First-principles data

formula, system, functional, remark, ³¹P Fermi contact hyperfine constant [MHz], "anisotropic part of the ³¹P hyperfine tensor, (A∥ − a_iso)/2 [MHz]"
zinc-blende GaP, "Tc on Ga's site, charge -1, spin 1/2, about C3v symmetry, nucleus: P with 1 Tc at 2.33 Å and 3 Ga at 2.34 Å, 2.33 Å from the atom with the most spin", r2SCAN on HSE06 geometries, the isotropic part lacks core polarization, 47.6, 16.3
indium phosphide, "(Se_P–V_P) defect complex, charge +1, spin 1/2, about C1 symmetry, nucleus: P with 4 In at 2.54 to 2.57 Å, 6.46 Å from the atom with the most spin", PBEsol on HSE06 geometries, this charge is never the stable one; the isotropic part lacks core polarization; in a test radical the isotropic part was over 25% off the all-electron value, 134, 16.0